Computed values

Compound  Space group  Theory  Remark  Volume per atom [Å³ per atom]
LiMg  #187  PBE  -  21.3
BaSrZr2O6  #25  PBEsol  -  14.3
PtMn2  #71  LDA  not the ground state; doubtful  11.7
Pt2CoNi  #119  PET-OMat-S (machine-learned potential)  -  13.4